Calculated properties

r²SCAN and r²SCAN+rVV10 predicts that AsSe2Te [P1, no. 1] has a refractive index for light polarized at θ = 82° from z and φ = −14° from x of 2.556, a refractive index for light polarized at θ = 53° from z and φ = −110° from x of 2.838 and a refractive index for light polarized at θ = 38° from z and φ = 87° from x of 3.123.
r²SCAN and r²SCAN+rVV10 gives ordered WSe1.5S0.5 [P-6m2, no. 187] an ordinary refractive index of 3.774 and a refractive index n_c (E ∥ c) of 2.475.
r²SCAN and r²SCAN+rVV10 gives NSe2 [P1] a refractive index for light polarized at θ = 3° from z and φ = 171° from x of 1.745, a refractive index for light polarized at θ = 87° from z and φ = −2° from x of 2.140 and a refractive index for light polarized at θ = 90° from z and φ = −92° from x of 2.812.
DFT-r2SCAN predicts that Ga2S3 [I41md] has an ordinary refractive index of 2.180 and a refractive index n_c (E ∥ c) of 2.135.
DFT-r2SCAN gives B8O [Cm, no. 8] a refractive index for light polarized at θ = 18° from z and φ = 180° from x of 2.500, an index of refraction for b-polarized light of 2.528 and a refractive index for light polarized at θ = 72° from z and φ = 0° from x of 2.531.
DFT-r2SCAN gives silver tetrathioarsenate [I-42m, no. 121] an ordinary refractive index of 2.816 and a refractive index n_c (E ∥ c) of 2.869.
DFT-r2SCAN predicts that CsLi(NH2)2 [P6222] has an ordinary refractive index of 1.678 and a refractive index n_c (E ∥ c) of 1.737.
DFT-r2SCAN gives Ge2S2Te [Cc, no. 9] a refractive index for light polarized at θ = 10° from z and φ = 0° from x of 2.237, a refractive index for light polarized at θ = 80° from z and φ = 180° from x of 2.509 and an index of refraction for b-polarized light of 2.806.
DFT-r2SCAN predicts that tin tantalum niobium oxide (SnTaNbO6) [Cm, no. 8] has a refractive index for light polarized at θ = 41° from z and φ = 180° from x of 2.084, an index of refraction for b-polarized light of 2.163 and a refractive index for light polarized at θ = 49° from z and φ = 0° from x of 2.312.
r²SCAN and r²SCAN+U gives majindeite (Mg2Mo3O8) an ordinary refractive index of 2.545 and a refractive index n_c (E ∥ c) of 1.917.
DFT-r2SCAN predicts that silver copper aluminum sulfide (AgCuAl2S4) [I-42m, no. 121] has an ordinary refractive index of 2.344 and a refractive index n_c (E ∥ c) of 2.438.
DFT-r2SCAN predicts that calcium hafnium oxide [P4mm, no. 99] has an ordinary refractive index of 1.981 and a refractive index n_c (E ∥ c) of 1.948.
DFT-r2SCAN predicts that P4RuSi4 [P1, no. 1] has a refractive index for light polarized at θ = 45° from z and φ = −16° from x of 3.620, a refractive index for light polarized at θ = 89° from z and φ = 76° from x of 3.664 and a refractive index for light polarized at θ = 45° from z and φ = 167° from x of 3.721.
DFT-r2SCAN predicts that indium selenide (InSe3) [P1, no. 1] has a refractive index for light polarized at θ = 83° from z and φ = −29° from x of 2.655, a refractive index for light polarized at θ = 77° from z and φ = −121° from x of 2.785 and a refractive index for light polarized at θ = 15° from z and φ = 89° from x of 3.080.
DFT-r2SCAN gives ordered Hf0.5Zr0.5O2 [P21, no. 4] a refractive index for light polarized at θ = 2° from z and φ = 180° from x of 2.184, an index of refraction for b-polarized light of 2.193 and a refractive index for light polarized at θ = 88° from z and φ = 0° from x of 2.244.
r²SCAN and r²SCAN+rVV10 predicts that Mo3Se2S4 [P3m1] has an ordinary refractive index of 3.847 and a refractive index n_c (E ∥ c) of 2.312.
DFT-r2SCAN gives BaV2O6 [C222] an index of refraction for a-polarized light of 1.937, an index of refraction for b-polarized light of 1.901 and a refractive index n_c (E ∥ c) of 1.856.
DFT-r2SCAN predicts that Ag5Cl2PS4 [Amm2, no. 38] has an index of refraction for a-polarized light of 2.362, an index of refraction for b-polarized light of 2.463 and a refractive index n_c (E ∥ c) of 2.337.
DFT-r2SCAN gives SrCaMgSi2O7 [P21] an index of refraction for b-polarized light of 1.647, a refractive index n_c (E ∥ c) of 1.650 and a refractive index for light polarized at θ = 89° from z and φ = 0° from x of 1.660.
DFT-r2SCAN gives SnB4O7 [Pmn21] an index of refraction for a-polarized light of 1.947, an index of refraction for b-polarized light of 1.938 and a refractive index n_c (E ∥ c) of 1.921.
DFT-r2SCAN gives BaZrGe3O9 [P-6c2] an ordinary refractive index of 1.753 and a refractive index n_c (E ∥ c) of 1.781.
DFT-r2SCAN predicts that ordered In0.5Ga1.5O3 [Cm, no. 8] has a refractive index for light polarized at θ = 42° from z and φ = 180° from x of 1.939, an index of refraction for b-polarized light of 1.978 and a refractive index for light polarized at θ = 48° from z and φ = 0° from x of 1.994.
DFT-r2SCAN gives CaAlSiN3 [P21] a refractive index for light polarized at θ = 89° from z and φ = 0° from x of 2.076, an index of refraction for b-polarized light of 2.093 and a refractive index for light polarized at θ = 1° from z and φ = 180° from x of 2.121.
DFT-r2SCAN gives AsGeP [P21, no. 4] a refractive index for light polarized at θ = 6° from z and φ = 0° from x of 3.316, a refractive index for light polarized at θ = 84° from z and φ = 180° from x of 3.549 and an index of refraction for b-polarized light of 3.558.